Simulation summary

Q: What does MACE-MPA-0 (machine-learned potential) give for Ge2ScSb3Se8 (C222, No. 21)?
A: The enthalpy of formation is -0.4 eV atom⁻¹.

Q: What does r2SCAN give for Fe3TiMg2O8 (C2/c, No. 15)?
A: The maximum local spin moment is 4.110 μ_B.

Q: What does PBE+D3(BJ) give for BiCuSCl2 (Cmcm, No. 63) (+2% uniaxial strain parallel to [100])?
A: The conduction-band effective mass is 0.41 m_e.

Task: estimate the rSCAN result for Li2MnTa3O8 (R3m) (+3% uniaxial strain along [0001]).
Answer: calculated electronic band gap 0.0 eV

Task: estimate the MACE-MPA-0 (machine-learned potential) result for Al4Cu2NiPt (Pmmm, No. 47) ((001)-plane biaxial strain: +1%) (remark: doubtful: it relaxed to a cell whose proportions differ from the given one's by over 8%).
Answer: strain energy per atom 1.089 meV per atom and average in-plane stress (σxx + σyy)/2 (tensile > 0) 1.340 GPa

Q: What does PBE+D3(BJ) give for WTaSSe3 (P3m1, No. 156)?
A: The mean atomic volume is 20 Å³ per atom.

Task: estimate the PBE+D3(BJ) result for wurtzite InSb ((11-20)-plane biaxial strain: +1%).
Answer: strain energy per atom 1.525 meV per atom and average in-plane stress (σxx + σyy)/2 (tensile > 0) 0.750 GPa

Task: estimate the r2SCAN+D3(BJ) result for MoWS4 (P-6m2, No. 187) (+1.5% uniaxial strain parallel to [0001]).
Answer: average lateral strain -0.043 %